Task: estimate the r²SCAN+U result for CeCu₃O₁₂Os₄ (Im3̄).
Answer: net magnetization 0.44 Bohr magnetons per atom

Q: What does r²SCAN+rVV10 give for CdNaTe₂Tl (I4̄m2)?
A: The net magnetization is 0.00 Bohr magnetons per atom.

Q: What does r²SCAN+U give for F₅Mn₂ (C2/c)?
A: The net magnetization is 0.00 Bohr magnetons per atom.

Task: estimate the r²SCAN+U+rVV10 result for CoMnF4 (I41md).
Answer: net magnetization 0.00 Bohr magnetons per atom

Q: What does r²SCAN+rVV10 give for Al₃CaLiN₄ (I4₁/a)?
A: The net magnetization is 0.00 Bohr magnetons per atom.

Task: estimate the r²SCAN result for AlScSi₄Yb₄ (P4/m).
Answer: net magnetization 0.17 Bohr magnetons per atom

Task: estimate the vdW-DF-cx result for AlOCl (Pmmn).
Answer: net magnetization 0.00 Bohr magnetons per atom

Q: What does r²SCAN give for Au₃IrZn₅ (I4mm)?
A: The net magnetization is 0.00 Bohr magnetons per atom.

Q: What does PBE0 give for Sr3Sm2Zr4F28 (Cm) (remark: 4f moments left out)?
A: The net magnetization is 0.00 Bohr magnetons per atom.

Task: estimate the r²SCAN result for ZrMoAl (Cmcm).
Answer: net magnetization 0.00 Bohr magnetons per atom

Task: estimate the r²SCAN result for AlBaF₆Li (P3̄1c).
Answer: net magnetization 0.00 Bohr magnetons per atom

Q: What does r²SCAN give for Au₂GeLaSi (I4mm)?
A: The net magnetization is 0.00 Bohr magnetons per atom.